[r²SCAN + spin-orbit coupling] chalcopyrite Ga₂AsP, negative charge carriers (e⁻): Seebeck coefficient at 300 K (doping 1e+18 per cm³) = -475 μV/K, Seebeck coefficient at 300 K (doping 1e+19 per cm³) = -286 μV/K, Seebeck coefficient at 300 K (doping 1e+20 per cm³) = -138 μV/K, Seebeck coefficient at 300 K (doping 1e+21 per cm³) = -47 μV/K